Calculated properties

* CsCl-type RbBr: DFT (PBEsol) calculated energy band gap 4.03 eV; vs experimental value: RbBr (Fm-3m): band gap 7.7 eV (single crystal)
* 2H-SiC, pressurized to 10 GPa: DFT (PBE) frequency of the lowest Γ-point optical mode (negative values denote imaginary frequencies) 255.6 cm^-1, one-third of the trace of the high-frequency dielectric tensor 6.967; vs experimental value: SiC (2H, P63mc) at ambient pressure: electronic permittivity 6.51 (in the basal plane)
* O3-NaCrO2: DFT (PBEsol) (remark: not the ground state) frequency of the lowest Γ-point optical mode (negative values denote imaginary frequencies) 186.6 cm^-1
* Cu2MnPbS4 (copper manganese lead sulfide) (I-42m): MACE-MPA-0 (machine-learned potential) elastic modulus C44 9.61 GPa, polycrystalline Poisson's ratio ν (Hill average) 0.424, polycrystalline longitudinal sound velocity 3.629 km s⁻¹, polycrystalline shear wave velocity 1.315 km s⁻¹, ΘD (elastic) 161.3 K